Calculated properties

Task: estimate the DD-PBE0 on HSE06 geometries result for a defect pair of a Si self-interstitial and Sb at a substitutional site (Si_i–Sb_Si) in Si (silicon) (charge 0, spin 1/2, about Cs symmetry, nucleus: Si with 4 Si at 2.32 to 2.37 Å, 5.08 Å from the atom with the most spin, mean of 2 alike) (remark: the isotropic part lacks core polarization).
Answer: isotropic hyperfine constant a(²⁹Si) -41.9 MHz and ²⁹Si dipolar hyperfine coupling T (A∥ = a_iso + 2T) -3.20 MHz